Simulation summary

We ran DD-RSH-CAM on Pb on Ga's site in GaAl3P4 (space group P-43m) (an ordered alloy) (remark: this method missed its lab check) and found that its highest stable charge is 1 e and its lowest stable charge is -1 e.
When interstitial palladium in monoclinic arsenic telluride is calculated with DD-RSH-CAM (remark: a lower state may be missing; a further charge may be stable; a charge may not be stable; this method missed its lab check), the highest stable charge is 1 e and the lowest stable charge is 0.00 e.
When substitutional palladium on the aluminum site in tetragonal ordered In₀.₅Al₀.₅P (space group P4̄m2) is calculated with r²SCAN with HSE06 band edges, the highest stable charge is 1 e and the lowest stable charge is -2 e.
When substitutional lithium on the zirconium site in ordered Hf₀.₅Zr₀.₅O₂ (space group P1̄) (chemically ordered alloy) is calculated with HSE06 hybrid DFT, the highest stable charge is 1 e and the lowest stable charge is -3 e.
When substitutional silver on the germanium site in α-quartz germanium dioxide (space group P3₁21) is calculated with HSE06 hybrid DFT (remark: a further charge may be stable), the highest stable charge is 3 e and the lowest stable charge is -3 e.
We ran r²SCAN with HSE06 band edges on Bi on Zn's site in zinc-blende ZnSe (space group F-43m) (remark: a further charge may be stable) and found that its highest stable charge is 1 e and its lowest stable charge is 0.00 e.
When Rh on Ga's site in GaAlSb2 (space group P-4m2) (an ordered alloy) is calculated with DD-RSH-CAM (remark: a lower state may be missing), the highest stable charge is 1 e.
We ran DD-RSH-CAM on substitutional lithium on the gallium site in luzonite Ga₀.₇₅Al₀.₂₅As (space group P4̄3m) (chemically ordered alloy) and found that its highest stable charge is 0.00 e and its lowest stable charge is -2 e.
We ran DD-RSH-CAM on substitutional rhenium on the cadmium site in cubic ordered Mg₀.₇₅Cd₀.₂₅Te (space group P4̄3m) (chemically ordered alloy) and found that its highest stable charge is 2 e and its lowest stable charge is 0.00 e.
When substitutional rhenium on the aluminum site in monoclinic ordered In₀.₁₂₅Al₀.₈₇₅N (space group Cm) (ordered compound, not a random alloy, Wyckoff site 4b, 4 × N at d_avg = 1.90 Å) is calculated with DD-RSH-CAM, the highest stable charge is 4 e and the lowest stable charge is -1 e.
We ran HSE06 hybrid DFT on substitutional zinc on the indium site in cubic ordered In₀.₂₅Al₀.₇₅P (space group P4̄3m) (chemically ordered alloy) (remark: not checked against measurements) and found that its highest stable charge is 0.00 e and its lowest stable charge is -1 e.
We ran HSE06 hybrid DFT on Nb on La's site in rhombohedral LaAlO3 (space group R-3c) and found that its highest stable charge is 2 e.
When substitutional strontium on the indium site in InN (indium nitride) is calculated with DD-RSH-CAM (remark: a further charge may be stable; this method missed its lab check), the highest stable charge is 1 e.
When interstitial platinum in monoclinic As₂Se₃ (arsenic triselenide) (space group C2/m) is calculated with r²SCAN+rVV10 with HSE06 band edges (remark: a lower state may be missing; a charge may not be stable; a further charge may be stable; this method missed its lab check), the highest stable charge is 4 e.
We ran r²SCAN with HSE06 band edges on substitutional lithium on the zinc site in cubic ordered Mg₀.₂₅Zn₀.₇₅Se (space group P4̄3m) (chemically ordered alloy) (remark: a further charge may be stable; this method missed its lab check) and found that its highest stable charge is 0.00 e and its lowest stable charge is -1 e.
When substitutional phosphorus on the germanium site in triclinic ordered GeSe₀.₇₅S₀.₂₅ (space group P1̄) (ordered alloy, Wyckoff position 2i with 1 S and 2 Se neighbors at an average distance of 2.53 Å) is calculated with r²SCAN+rVV10 with HSE06 band edges (remark: this method missed its lab check), the highest stable charge is 1 e and the lowest stable charge is -1 e.